Computed values

B2 CoGa, +2.25% shear strain between [001] and [110] by OFR2 -> DOS within ~0.2 eV of E_F 0.676 states/eV per atom, average band velocity magnitude at E_F 2.596 10⁵ m/s, elastic strain energy 2.299 meV atom⁻¹, shear stress τ 2.875 GPa
CaAlAs [I4/mmm] by DFT-HSE06 -> DOS within ~0.2 eV of E_F 0.408 states/eV per atom
CaGe2Zn2 [I4/mmm] by r2SCAN+SOC -> DOS within ~0.2 eV of E_F 0.236 states/eV per atom
Zr2CTe [P63/mmc] by DFT-HSE06 -> DOS within ~0.2 eV of E_F 0.181 states/eV per atom
CdWN2 [P63mc] by rev-vdW-DF2 -> DOS within ~0.2 eV of E_F 0.172 states/eV per atom
Mo4GaGeC2 [P-6m2] by DFT (LDA) -> DOS within ~0.2 eV of E_F 0.528 states/eV per atom
FeCo2Ga [Fm-3m], +2.4% biaxial strain in the (001) plane by DFT-r2SCAN -> DOS within ~0.2 eV of E_F 0.466 states/eV per atom, average band velocity magnitude at E_F 4.391 10⁵ m/s, spin polarisation in the vicinity of the Fermi level -21.50 %, maximum local spin moment 2.980 μ_B, elastic strain energy 10.34 meV atom⁻¹, avg. in-plane stress (+ = tension) 5.705 GPa
Rh3PdGa2 [P-3m1] by DFT (LDA) -> DOS within ~0.2 eV of E_F 0.665 states/eV per atom
BaAg2GaS4 [I-42m] by HISS -> DOS within ~0.2 eV of E_F 0.341 states/eV per atom
V8Au [I4/mmm], -2% biaxial strain in the (001) plane by DFT-PBEsol -> DOS within ~0.2 eV of E_F 0.966 states/eV per atom, elastic strain energy 10.23 meV atom⁻¹, avg. in-plane stress (+ = tension) -6.343 GPa
Hf4Pd [I4/mmm], on the lattice of Ti4Pd by BLYP -> DOS within ~0.2 eV of E_F 0.785 states/eV per atom
VNb6In [Pm-3] by AM05+SOC -> DOS within ~0.2 eV of E_F 1.055 states/eV per atom